First-principles data

ZnIr₆Ti₅ (#71), (001) surface plane, film thickness 6.2 Å
functional: r2SCAN
WF: 4.76 eV

Al₃Ag₄ (#139), (101) surface plane, film thickness 8.5 Å
functional: r2SCAN+D4
WF: 4.14 eV

RhNb₈ (#139), (110) surface plane, film thickness 20.5 Å
functional: r2SCAN
WF: 4.56 eV

Zr2CoSi2 (C2/m), (010) surface, 7.7 Å film
functional: HSE06
WF: 4.20 eV